Task: estimate the the study of a defect (r2SCAN, against HSE06's band edges) result for a manganese interstitial defect in GeO4Sr2 (Pna2_1, No. 33).
Answer: defect's formation energy in mid-gap, under the growth that favours it 1.52 eV and interstitial's formation energy in mid-gap, from its element 1.02 eV